Simulation summary

PBEsol run on SnU (R-3m), +0.8% uniaxial strain along [0001] finished: atomic volume = 22.8 Å³ per atom
PET-MAD-S 1.6+D3(BJ) (machine-learned potential) run on ε-InSe (P-6m2) finished: atomic volume = 29.3 Å³ per atom
r2SCAN run on Zn6TiO8 (Fm-3m) finished: harmonic average of the effective mass of holes over crystal directions = 0.877 m_e
DSH run on Zn2PN3 (Cmc21), +1% biaxial strain in the (001) plane finished: calculated direct gap Eg,dir = 5.400 eV
HSE06 run on Al5Cu2Ti (I4/mmm) finished: calculated band gap = 0.00 eV
r2SCAN+rVV10 run on In3Cd2ZnTa (C2/m), on the lattice of VZnCd2In3 finished: calculated band gap = 0.00 eV
r2SCAN run on BaLi2GeS4 (I-4) finished: energy relative to the ordered I-42m structure = 187.8 meV atom⁻¹
PET-OMAD-S (machine-learned potential) run on MoZr2C2 (P-6m2) finished: atomic volume = 14.2 Å³ per atom
HSE06+D3(BJ) run on C10H10Cl4N2Pt (C2/m) finished: softest optical mode frequency at q = 0 (negative if unstable) = 40.06 1/cm
MACE-MPA-0 (machine-learned potential) run on CuZn7O8 (P4/mmm) finished: shear modulus (VRH average) = 56.24 GPa, VRH-averaged elastic modulus E = 152.8 GPa, c11 = 229.8 GPa, c12 = 157.2 GPa, c13 = 159.8 GPa, c33 = 212.3 GPa
MGGAC run on Cr2C (Fddd), -4.5% biaxial strain in the (001) plane finished: density of states within about 0.4 eV of the Fermi energy = 0.707 states/eV per atom
r2SCAN run on Fe2S3 (C2/m) (remark: doubtful) finished: atomic volume = 16.7 Å³ per atom
PBEsol+D3(BJ) run on Cs2SiS3 (C2/m), +3% uniaxial strain along [100] finished: calculated direct gap Eg,dir = 2.937 eV
HSE06 run on MnP-type MoAs, -0.75% uniaxial strain along [010] finished: calculated band gap = 0.00 eV
PBEsol run on AlMn4C2As (P-6m2), no spin finished: calculated band gap = 0.00 eV
PBEsol run on SrGeSb2O8 (C2/m) finished: shear modulus (VRH average) = 30.11 GPa, VRH-averaged elastic modulus E = 75.50 GPa, Voigt-Reuss-Hill Poisson ratio ν_VRH = 0.254, longitudinal sound velocity vl (polycrystalline) = 4.200 km s⁻¹, polycrystalline shear wave velocity = 2.413 km s⁻¹
PBEsol run on Ga2BN3 (Imm2), at 2.5 GPa finished: softest optical mode frequency at q = 0 (negative if unstable) = 176.9 1/cm
HSE06 run on NpS (Pm-3m) finished: net spin moment = 2.48 Bohr magnetons per atom
r2SCAN run on Ni3Co3FeMn (C2/m) finished: density of states within about 0.4 eV of the Fermi energy = 0.717 states/eV per atom, DOS spin polarization near EF = -52.30 %, largest atomic spin magnetic moment = 3.246 μ_B
B3PW91 run on CdTe (Pnma), on the lattice of HgTe finished: calculated direct gap Eg,dir = 1.985 eV; vs observed: unstrained CdTe (F-43m): band gap 1.4 eV (298 K, direct)
PBEsol run on ZrCuAu2Te4 (I-42m) finished: atomic volume = 29.5 Å³ per atom
PET-OMat-S (machine-learned potential) run on CoRu3Sc2 (R-3m) (remark: without LO-TO splitting) finished: ω_max(Γ) = 301 1/cm
r2SCAN run on half-Heusler PbPtZr finished: B0 = 134 GPa
SOGGA run on NbTaCaBaO6 (F-43m), +2% uniaxial strain along [001] finished: atomic volume = 13.2 Å³ per atom